c-In2O3, Mo–O defect pair (Mo_In–O_i), charge 0, spin 1/2, on the In site with 6 O at a mean 2.19 Å, about C1 symmetry, nucleus: In with 6 O at 2.13 to 2.24 Å, 3.42 Å from the atom with the most spin
functional: r2SCAN on HSE06 geometries
indium-115 quadrupole coupling constant eQV_zz/h: 123 MHz
Voronoi spin population of the atom: 0.009 electrons

cassiterite (O2Sn), In–Sb defect pair (In_Sn–Sb_Sn), charge +1, spin 1/2, about Cs symmetry, nucleus: In with 6 O at 2.10 to 2.28 Å, part of the defect, 2.28 Å from the atom with the most spin
functional: r2SCAN on HSE06 geometries
indium-115 quadrupole coupling constant eQV_zz/h: 191 MHz
Voronoi spin population of the atom: -0.005 electrons

monoclinic HfO2 (space group P21/c), Al–In defect pair (Al_Hf–In_Hf), charge -1, spin 1/2, about C1 symmetry, nucleus: In with 6 O at 2.09 to 2.37 Å, part of the defect, 2.66 Å from the atom with the most spin
functional: HSE06
remark: this charge is never the stable one
indium-115 quadrupole coupling constant eQV_zz/h: 290 MHz
EFG asymmetry parameter η: 0.46
Voronoi spin population of the atom: 0.005 electrons
local s-channel spin population (PAW-sphere projection): -0.002 electrons
net p-electron spin within the atom's projector augmented-wave sphere: 0.001 electrons
Nd↑ − Nd↓ in the atom's PAW sphere: 0.003 electrons